rhombohedral C₄Nb₂TaW [R3m, no. 160]; r2SCAN+rVV10; formation energy -0.5 eV per atom
4H-SZn, +1% strain applied along the [0001] axis; Stillinger-Weber (force field); energy relative to the unstrained cell 0.388 meV/atom; uniaxial stress, positive in tension 0.625 GPa
Hf2CS [P63/mmc], on the lattice of Hf2CSe; GGA-PBEsol; density of states within about 0.2 eV of the Fermi level 0.180 states/eV per atom; shear modulus (Hill average) 114.5 GPa; Young's modulus (Hill average) 270.8 GPa; elastic constant C11 288.1 GPa; elastic constant C12 59.50 GPa; elastic constant C13 74.76 GPa
Sr2PtGe [R3m]; r²SCAN; elastic constant C33 28.61 GPa; elastic constant C44 3.02 GPa; Poisson's ratio (Hill average) 0.318